First-principles data

HSE predicts that an N vacancy near the interface of Al2SiO5 on GaN(0001) (6.2 Å into the GaN from interface 2, the N face, (000-1), of GaN against Al2SiO5, at a site bonded to 4 Ga) (remark: one site in one model; this method missed its lab check) has an isotropic Ga-69 hyperfine coupling of the atom with the most spin (charge state +2) of 77.3 MHz.